r2SCAN ΔSCF on r2SCAN+rVV10 geometries gives a Cl atom (in Cl2Hf; bonded to Hf, and to 2 Ti of the surface; one of 2 alike) of reacted HfCl4 (split into Cl2Hf (on Ti) and 2 × Cl (on Ti)) on pristine Ti(0001) (adsorbed at a surface density of 0.84 × 10¹⁴ per cm²) (remark: not checked against measurements; other products may be lower) a Cl 2p3/2 BE shift (after adding the work function of the surface without adsorbates, reference: Cl attached to Hf in HfCl4 vapor) of -1.81 eV, a Cl 2p3/2 BE shift, initial-state part (adsorbate-free surface WF added, reference: Cl bonded to Hf in gas-phase HfCl4) of 0.93 eV and a Cl 2p3/2 BE shift due to final-state effects, referenced to Cl bound to Hf in HfCl4 vapor (WF of the adsorbate-free surface added to the BE) of -2.74 eV.

LAK on r2SCAN geometries gives an O atom (bonded to 2 Ga and 1 Zn; 3.57 Å from the defect) at an O vacancy (charge +2; the missing O was bonded to 2 Ga and 1 Zn; nearest metals Ga at 1.9 Å, Ga at 2.2 Å, Zn at 2.5 Å, Ga at 3.4 Å and Ga at 3.5 Å) in amorphous Ga-Zn mixed oxide with a molar Ga-to-Zn ratio of 2:1 (remark: such values missed their lab check; a learned potential made the glass) a NQCC C_Q for ¹⁷O of 4.96 MHz.

harmonic transition-state theory on optB88-vdW//rev-vdW-DF2 predicts that the reaction Sc(MeCp)2* + H* → Sc(MeCp)* + MeCpH* on Sc/Si-terminated ScSi(010) (axes c < a < b) (MeCpH: 1-methylcyclopentadiene) (remark: the same calculation in rev-vdW-DF2 missed its lab check on barriers; the saddle is only one stage's, and another may be higher; DFT didn't follow the whole path) has a log10(k_f/s⁻¹) at 200 °C, per site at unit coverages of -11.2, a log10(k_f/s⁻¹) at 300 °C, per site at unit coverages of -6.9, a log10(k_f/s⁻¹) at 400 °C, per site at unit coverages of -3.8 and a common logarithm of the rate constant of the back reaction in s⁻¹ per site, at 300 °C and unit coverages of 10.2.

rev-vdW-DF2 gives the reaction Pt(CH3)3(Cp)* → Pt(CH3)2(Cp)* + CH3* on Si-terminated PtSi(011) (axes b < a < c) precovered with 5.7 Cl per nm² (1.58 nm² cell) (remark: this method missed its lab check on clean surfaces' barriers; the surface itself rearranges) an energy barrier for the surface reaction from the adsorbed initial state of 1.02 eV and an E_a,app (from the gas-phase reactant) of 0.60 eV.

LAK on r2SCAN geometries predicts that an O atom (bonded to 4 In at 2.10 to 2.46 Å) in amorphous In-Ga-Zn-O (In:Ga:Zn = 3:1:1) (quenched, defect-free, sample ID 6) (remark: such values missed their lab check; a learned potential made the glass) has a NQCC C_Q for ¹⁷O of 2.38 MHz.

B3LYP-D4/C-PCM gives the earliest first-order saddle point in the aqueous HF2⁻ cleavage of the Si-Si linkage of SiH(SiH3)2-SiH3, a cluster representing silicon (6 further explicit waters, etchant at 1 mol/L, associative path; at this point: Si-F forms) a Si–Si(leaving group) distance of 2.409 Å, an imag. freq. (abs. value) of 92 cm-1, an internuclear distance of the nascent Si–F bond of 2.161 Å and an attack angle relative to the bond to the leaving group of 176 degrees.

transition-state theory with Eckart tunneling on ωB97M-V//ωB97X-D3(BJ) gives the gas-phase ligand exchange Ta(N(CH3)2)5 + BH3 → TaH(N(CH3)2)4 + BH2N(CH3)2 (remark: not checked against measurements; in ωB97M-V at 300 °C it's limited by collisions, so only an upper bound; overstated, as the saddle lies below the reactants) a base-10 logarithm of the high-pressure-limit probability of reaction per collision at 100 °C of 0.0, a base-10 logarithm of the high-pressure-limit probability of reaction per collision at 200 °C of 0.0, a base-10 logarithm of the high-pressure-limit probability of reaction per collision at 300 °C of 0.0 and a base-10 logarithm of the high-pressure-limit probability of reaction per collision at 400 °C of 0.0.

r2SCAN on HSE06 geometries predicts that a vacancy–In defect pair (V(Ga)–In(Ga)) in monoclinic Ga2O3 (charge -2, spin 1/2, on the Ga site with 4 O at a mean 1.84 Å and the Ga site with 6 O at a mean 2.00 Å, about Cs symmetry, nucleus: Ga with 4 O at 1.83 to 1.87 Å, 4.29 Å from the atom with the most spin) has an e²qQ/h for ⁶⁹Ga of 13.9 MHz and a net unpaired spin inside the atomic Voronoi polyhedron of 0.000 electrons.

optB88-vdW//rev-vdW-DF2 predicts that the bond-breaking step Al(CH3)3* → Al(CH3)2* + CH3* on the Al/Cu-terminated (101) slab of θ-CuAl2 (remark: this method puts whole depositions too far uphill) has a reaction energy E_rxn, non-interacting separate adsorbates of -0.32 eV.

PBEsol ΔSCF on r2SCAN+rVV10 geometries gives a surface Ta atom (bonded to 5 N, and to S of the adsorbate; 0.7 Å below the adsorbate-free surface's top heavy atom) beside intact adsorbed thiophene on uncovered, distorted (100) face of TaN in its cubic phase (adsorbed at a surface density of 0.65 × 10¹⁴ per cm²) (remark: its lab check passed, but had no case like this; the thin slab distorts; the surface is metastable, as it has a lower form; the slab is probably too thin, so it may be 0.4 eV off) a Ta 4f7/2 binding energy shift relative to the substrate peak of -0.18 eV.

r2SCAN+rVV10 gives the band of the C-N stretch of N bonded to C and Mo (mixed with the Mo-N stretch of N bonded to C and Mo; the 3rd highest in wavenumber of 3 such; 2 modes per cell) at the reacting site after the step Si-H* + Mo(NtBu)2(NMe2)2 → Si-Mo(NtBu)2(NMe2)* + HNMe2 on Si(100)-(2×1), with one H on each dimer atom (1.2 nm² cell) (remark: the product may have lower forms) a mean harmonic wavenumber weighted by IR intensity of 600 cm-1 and a harmonic band position after H → D exchange of 546 cm-1.

r2SCAN gives an ordered alloy with Zr on 1 of 16 W sites in W (Im-3m) (neutral W15Zr cell of symmetry Pm-3m, in tension along [100], other stresses relaxed) a length of the most stretched W–W bond at 12.5% tensile strain of 3.683 Å, a length of the most stretched W–W bond at 15% tensile strain of 3.806 Å, a length of the most stretched W–W bond at 17.5% tensile strain of 3.931 Å and a length of the most stretched W–W bond at 20% tensile strain of 4.064 Å.

LC-ωPBE-D3(BJ)/SMD//B3LYP-D4 predicts that HF attack on a Si(OH)2F-OSiH3 cluster representing SiO2 with Si–O bond rupture in aqueous medium (explicit solvation by 6 further H2O, 1 mol dm⁻³ etchant, associative mechanism as an alternative to the lowest route found) (remark: this method missed its lab check) has a largest free energy barrier at 25 °C measured from the reactants or any preceding minimum of 43.4 kJ mol⁻¹.

rev-vdW-DF2 predicts that W substituting for one Ti atom 1.0 Å beneath the Si-terminated (021) surface of C49-TiSi2 (a shortest, c intermediate, b longest axis) (remark: the real surface would probably be partly covered by its own adatoms) has a Δz of W from the topmost clean-surface atoms (positive outward) of -1.26 Å, a Δr(W) relative to the lattice site of 0.21 Å, a shortest W–Si distance of 2.49 Å, a QTAIM charge of W of 0.17 e and a largest host-lattice atomic displacement u_max of 0.15 Å.

r2SCAN + one-dimensional multiphonon theory with HSE06 coupling gives a H–W defect pair (H(i)–W(Hf)) in ordered Hf0.5Zr0.5O2 (Pc, No. 7) (net spin moment: 1 μB for charge -2, 0 μB for charge -3, metastable defect configuration for charge -3) (remark: such values missed their lab check badly, and real capture can be far faster) a direct multiphonon-emission cross section for conduction-band electron capture at 300 K, q = -2 of 2.2e-21 cm².

LAK on r2SCAN geometries predicts that a Zn atom (with a share of the trapped electrons; neighbours O at 1.95 and 1.96 Å; nearest metal In at 2.72 Å; 1.53 Å from the defect) at an O vacancy with one H 3.5 Å away (charge -1; as H on metal; the missing O was bonded to 1 In and 3 Zn; the metals nearest to the vacant site are Zn at 1.5 Å, Zn at 2.0 Å, Zn at 2.1 Å, In at 2.1 Å and In at 3.5 Å) in amorphous In-Zn oxide (In:Zn = 1:3) (remark: such values missed their lab check; a learned potential made the glass; it may ionize in a larger cell; metals trap two of the electrons, and in HSE06 such forms are almost never as stable as charge +1) has a ⁶⁷Zn C_Q of 42.4 MHz and an asymmetry η_Q of the quadrupole coupling tensor of 0.26.

r2SCAN+rVV10 gives the reaction Ga(C2H5)3(g) → Ga(C2H5)2* + C2H5* (dissociative adsorption) at the two atoms of one dimer (bare As and bare As) on clean InAs(001) with the β2(2×4) reconstruction (top-dimer site, 2.96 nm² simulation cell) a ZPE correction to the activation barrier, relative to the adsorbed state of -0.01 eV, a ZPE correction to the apparent activation barrier, measured from the separated reactants of -0.01 eV, a zero-point vibrational contribution to ΔE_ads in the pre-reaction state of 0.00 eV and a zero-point vibrational energy (ZPVE) correction to the reaction energy of the product relative to the separated reactants of 0.04 eV.

binary-encounter-Bethe (BEB) theory on G0W0 levels//ωB97X-D3(BJ) predicts that gaseous WCpH2 (name: (cyclopentadienyl)dihydridotungsten) (remark: not checked against measurements; a ground state's spin is unsure) has a total electron ionization cross section at 50 eV of 18.4 Å², a total electron ionization cross section at 70 eV of 18.9 Å², a total electron ionization cross section at 100 eV of 18.1 Å², a total electron ionization cross section at 200 eV of 14.0 Å², a total electron ionization cross section at 500 eV of 8.12 Å² and a total electron ionization cross section at 1000 eV of 4.90 Å².

PBEsol on r2SCAN geometries predicts that an extra Ag atom in amorphous ZrB2 (relaxed from the largest voids, mean over sites) (remark: the same calculation in r2SCAN missed its lab check; a learned potential made the glass; single hops understate the barrier to diffusion) has a lowest single-hop migration barrier of 2.84 eV and a solution energy at the saddle point of the lowest-barrier hop, relative to bulk Ag of 3.87 eV.

PBEsol on r2SCAN geometries predicts that Cr interstitial in hydrogenated amorphous silicon nitride (a-SiN:H, 20 at.% H) (mean over the most stable site of each cell) (remark: not checked against measurements; the glass is a bond-switching model; the guest binds to a flaw of the glass in some cells; inside a band) has a (3+/2+) level relative to the valence band maximum of -0.09 eV.

RPBE on rescaled r2SCAN geometries predicts that an unsupported (0001) film with a thickness of 1.75 nm, made of TaSi2 (P6222, No. 180) (8-layer slab) (remark: this method missed its lab check on elements' work functions) has a WF of 4.12 eV.

rev-vdW-DF2 predicts that solid Hf(C17H29)(C7H7) (C17H29 has SMILES CC(C)(C)c1cc(C(C)(C)C)[c-](C(C)(C)C)c1, C7H7 has SMILES C1=CC=C[CH-]C=C1) (molecular solid, P21/c, 4 f.u. per primitive cell, assumed isostructural with the zirconium analogue) has a D_calc of 1.619 g/cc and a unique-axis lattice constant of 20.873 Å.

harmonic transition-state theory on r2SCAN+rVV10//rev-vdW-DF2 predicts that the reaction RhCl(CO)2* → RhCl(CO)* + CO* on Al/Rh-terminated RhAl(110) precovered with 3.0 CH3CH(CH2)CH3 per nm² (1.01 nm² cell) (remark: the same calculation in rev-vdW-DF2 missed its lab check on clean surfaces' barriers; may be too fast, as any rise to the separated fragments isn't counted) has a log₁₀ of the forward rate constant k_f (s⁻¹) at 200 °C of 8.9, a log₁₀ of the forward rate constant k_f (s⁻¹) at 300 °C of 9.7, a log₁₀ of the forward rate constant k_f (s⁻¹) at 400 °C of 10.2 and a base-10 logarithm of the reaction probability per incident gas molecule at 300 °C, if not blocked by the layer of 0.0.

DD-r2SCAN gives an In–In defect pair (In(Ge)–In(Ge)) in Ge-I (total spin moment of 1 μB in the -1 charge state and 0 μB in the -2 charge state) (remark: the pair isn't bound at some charges; such values missed their lab check) a vertical photoionization energy for electron emission from charge state -2 of 0.27 eV and an E_em^vert (h⁺ capture, initial q = -2) of 0.44 eV.

r2SCAN+rVV10 gives a top Ga atom (originally bonded to 6 F) carrying 3 Br (the surface has 3 F fewer) on GaF3(01-12) at its sixfold site (2.01 nm² cell) (remark: a state may be metastable) a net Bader charge on the Ga atom of 1.73 e, a total Bader charge on the ligands of -1.26 e, an outward movement of the Ga atom of 0.62 Å, a minimum Ga-surface bond length of 1.90 Å and a number of surface atoms still bonded to the Ga atom of 2.

HSE06 predicts that Sn substitution at Mo paired with a neighbouring H adatom, free-standing 2D 2H-MoS2 (remark: such values missed their lab check) has a (+/0) level relative to the valence band maximum of 0.41 eV, a (+/0) level's depth below the conduction band minimum of 1.81 eV, an ε(+1/0) vs. vacuum of -5.96 eV, a (0/−) level relative to the valence band maximum of 1.21 eV, a (0/−) level's depth below the conduction band minimum of 1.01 eV and an ε(0/-1) vs. vacuum of -5.17 eV.

PBEsol predicts that randomly distributed Ge_Cu substitutional defects in Cu (Fm-3m, No. 225) (12.0 defects per 100 lattice sites) has a DOS at E_F of 0.30 states/(eV atom).

optB88-vdW on rev-vdW-DF2 geometries gives an ordered monolayer of the sulfonic acid C10H5F17O3S (R-SO3H → RSO3* + ½ H2, R = 1H,1H,2H,2H-perfluorodecyl) on pristine Co(0001) (Γ = 3.17 molecules nm⁻², 1/cell) (remark: this kind of calculation missed its lab check; such changes were mostly too negative; noisy by about 0.05 eV) a change in work function after coating (Δφ) of -0.50 eV.

DD-r2SCAN gives a vacancy–Si defect pair (V(O)–Si(Hf)) in baddeleyite-type HfO2 (O site with Hf coordination number 3 and average bond distance 2.08 Å, supercell moment 0 μB for charge +2, 1 μB for charge +1) (remark: one charge is never the lowest (negative U); the host also self-traps holes; such barriers missed their lab check, and real ones can be far lower) a Marcus hole-capture barrier, q = +1 of 1.88 eV.

ωB97M-V//ωB97X-D3(BJ) gives the gas-phase dissociative ionization e⁻ + GeH3(SMe) → GeH3 + SMe⁺ (rearranged) + 2 e⁻ (remark: not checked against measurements) a thermochemical onset at 0 K of 10.98 eV.

r2SCAN gives Na solute in Ta2N (P-31m, No. 162) (rich limits from the elemental reference phases or the onset of spontaneous vacancy formation, neglecting secondary compound phases) (remark: not checked against measurements) an activation energy for interstitial diffusion at equilibrium under Ta-rich conditions, referenced to the most stable site of 7.05 eV and an activation energy for interstitial diffusion at equilibrium under N-rich conditions, referenced to the most stable site of 8.60 eV.

PW6B95-D3(BJ)//ωB97X-D3(BJ) predicts that the homogeneous gas-phase protolytic reaction between SiBr4 and PH3 producing PH2SiBr3 and HBr has a Δ_rH(298 K) of 53.6 kJ mol⁻¹.